First-principles data

Crystal & Space group & System & Theory & Remark & Result \\
\hline
non-crystalline WO$_{3}$ & - & reaction W-O + H2 → W-H + H-O of one molecule with one W-O bond, at one 1.69 Å bond picked as typical, with the attacked W bonded to 5 O, and the leaving O to 1 W, with the molecule beside it, before it reacts & r2SCAN+rVV10 & a learned potential made the glass; its cells are open ones, with large voids & distance between the attacked W and the leaving O 1.69 Å; interatomic distance from the attacked W center to the attacking H of the reacting molecule 4.15 Å; d(H_attacking–H_transferred) 0.75 Å; distance between the leaving O and the transferred H 3.30 Å \\
single B adatom on bare CoSi2(111), ending in a Si-Co-Si trilayer & - & - & rev-vdW-DF2 & not checked against measurements; it lies within the top layers, so is no ordinary adatom & adsorption energy referenced to the isolated gas-phase atom (negative if bound) -5.800 eV \\
amorphous In$_{2}$O$_{3}$ (a-In$_{2}$O$_{3}$) & - & H atom (of a hydroxyl; nearest O at 0.978 and 1.97 Å; its O has In at 2.15 Å (which has 6 O), In at 2.20 Å (6 O), In at 2.29 Å (6 O)) at interstitial H (charge -1; as a hydroxyl; nearest metals In at 2.6 Å, In at 2.7 Å, In at 2.7 Å, In at 2.7 Å and In at 2.9 Å) & LAK on r2SCAN geometries & such values missed their lab check, which had only other elements; a learned potential made the glass; it may ionize in a larger cell; metals trap two of the electrons, and in HSE06 such forms are almost never as stable as charge +1 & nuclear quadrupole coupling constant C_Q of ²H 0.251 MHz; quadrupolar asymmetry 0.08 \\
amorphous ZrO2 on amorphous SiO2 & - & O atom (bonded to 1 H at 0.96 Å and 3 Zr at 2.24 to 2.50 Å; bonded to the added H; 1.8 Å into the amorphous ZrO2 from the interface) at interstitial H (charge +1; 0.9 Å into the amorphous ZrO2 from the interface) in a stack & r2SCAN ΔSCF on HSE06 geometries & atoms' shifts narrowly missed their lab check; one small model of the interface; includes a wider rearrangement of the stack & ΔBE(O 1s) vs. the interior mean of defect-free amorphous ZrO$_{2}$ 2.08 eV \\
amorphous Ga-Zn-O with Ga:Zn = 5:1 & - & Ga atom (bonded to 5 O at 1.87 to 2.23 Å), quenched sample no. 6, free of defects & r2SCAN with semicore states & such values missed their lab check; a learned potential made the glass & nuclear quadrupole coupling constant C_Q of ⁷¹Ga -12.0 MHz \\
amorphous InGaZnO_x (In/Ga/Zn molar ratio 5/1/6) & - & O atom (bonded to 2 In and 1 Zn at 1.90 to 2.14 Å), quenched sample no. 5, free of defects & LAK on r2SCAN geometries & such values missed their lab check; a learned potential made the glass & electric quadrupole coupling constant C_Q of the O-17 nucleus 2.56 MHz \\
diamond-structure Si (Fd-3m) in which Ti replaces 1.56% of the atoms (N_Ti = 7.7×10²⁰ cm⁻³) & - & r2SCAN cell size and shape kept as before doping, periodically spaced neutral dopants, local point group -43m & r2SCAN meta-GGA & not checked against measurements & average Ti nearest-neighbor distance 2.499 Å; displacement of the Ti atom from its ideal lattice site 0.00 Å; ⟨d$_{NN}$⟩ of the replaced atom in the pure host 2.357 Å \\
wurtzite aluminum nitride & - & Ge–Mg complex (Ge$_{\mathrm{Al}}$–Mg$_{\mathrm{Al}}$), charge -1, spin 1/2, about C1 symmetry, nucleus: Al with 4 N at 1.83 to 1.91 Å, 3.21 Å from the atom with the most spin & HSE06 hybrid DFT & this charge is never the stable one & aluminum-27 nuclear quadrupole coupling eQV_zz/h -4.75 MHz; η$_{EFG}$ 0.37; integrated spin magnetization in the atom's Voronoi volume 0.010 electrons; PAW-sphere s spin population of the atom 0.001 electrons; spin-up minus spin-down p occupation in the atom's PAW sphere 0.002 electrons; d-projected spin magnetization within the atom's PAW sphere 0.002 electrons \\
amorphous In-Ga-O with In:Ga = 2:1 & - & quenched sample no. 6, free of defects & LAK ΔSCF on r2SCAN geometries & such values missed their lab check; a learned potential made the glass & offset of the average oxygen 1s minus indium 3d binding-energy difference from the crystalline In$_{2}$O$_{3}$ value -0.04 eV; change in the site-averaged binding-energy spacing ΔE$_{B}$(O 1s − Ga 2p) on going from crystalline β-Ga$_{2}$O$_{3}$ to the sample -0.40 eV \\
CF on low-cristobalite SiO$_{2}$(101) with OSiMe3 and OH densities of 2.4 and 2.4 per nm², respectively & - & coverage 0.61 per nm², reacted: C2H3F (with CH3 from the surface, on Si) & r2SCAN+rVV10 & not checked against measurements; one of several forms of this termination; other products may be lower & adsorption energy with surface reaction, referenced to the gas-phase molecule (exothermic negative) -3.32 eV \\
galena (PbS) & Fm-3m & In on Pb's site & DD-RSH-CAM & this method missed its lab check & highest stable charge state 1 e; lowest stable charge state 0.00 e \\
hydroxylated ($\bar{1}$11) face of monoclinic-phase HfO$_{2}$ with singly coordinated OH at 2.3 nm⁻² and bridging OH at 2.3 nm⁻² & - & band of the antisymmetric Si-C stretch of CH3 bonded to Si (mixed with the rock of CH3 bonded to Si; 2 modes per cell) at the reacting site after the step O-H* + SiMe3(NMe2) → O-SiMe3* + HNMe2, supercell cross-section 1.3 nm² & r2SCAN+rVV10 & the product may have lower forms & bond length averaged over the stretching bonds 1.864 Å; longitudinal interatomic force constant (Cartesian IFC) of the bond 15.0 eV/Å²; weight of the assigned motion in the band 49 % \\
cobalt monosilicide & P2$_{1}$3, no. 198 & free-standing (100) nanofilm (thickness 1.75 nm), ordered adsorption of 5.2 O atoms per nm² on the upper surface of a film 32 atomic layers thick, both surfaces ending in Co/Si and cut 0.87 Å above the next Co/Si layer, current flow at 300 K along the in-plane <100> direction that conducts better & PBEsol on rescaled r2SCAN geometries & not checked against measurements; for the clean film: functionals differ widely on its moments & ballistic conductance relative to the clean film along the same crystal direction 0.846 \\
amorphous In-Ga-O with In:Ga = 1:1 & - & O atom (bonded to 1 In and 2 Ga; 2.83 Å from the defect) at an O vacancy (charge 0; the missing O was bonded to 1 In and 2 Ga; nearest metals In at 1.3 Å, Ga at 1.6 Å, In at 3.5 Å, Ga at 3.5 Å and Ga at 3.5 Å) & HSE06 on r2SCAN geometries & such values missed their lab check; a learned potential made the glass; includes a lasting rearrangement of the glass & electric quadrupole coupling constant C_Q of the O-17 nucleus 5.81 MHz \\
gas-phase PtF$_{6}$···SiH$_{2}$Cl$_{2}$ adduct formed prior to ligand exchange to PtClF$_{5}$ and SiH$_{2}$ClF & - & triplet state & ωB97X-D3(BJ) & - & r(Pt–F) of the scissile bond 2.09 Å; Pt–F Mayer BO (bond cleaved in the reaction) 0.29; r(Si–Cl) of the scissile bond 2.07 Å; Si–Cl Mayer BO (bond cleaved in the reaction) 1.05; separation of the platinum and chlorine atoms between which the reaction forms a bond 4.89 Å; Mayer bond index of the Pt-Cl bond that the reaction creates 0.00 \\
aqueous complexation reaction [Hf(OH)$_{6}$]²⁻ + C$_{2}$H$_{4}$O$_{3}$ = [Hf(C$_{2}$H$_{2}$O$_{3}$)(OH)$_{4}$]²⁻ + 2 H$_{2}$O & - & ligand, in any protonation state: glycolate & DLPNO-CCSD(T)/CBS//B3LYP-D4 plus ωB97M-V/SMD solvation with no outer waters & not checked against measurements, and ωB97M-V/SMD's mean absolute error on binding constants is 9.3 log units & log K$_{eq}$ at 25 °C 14.9 \\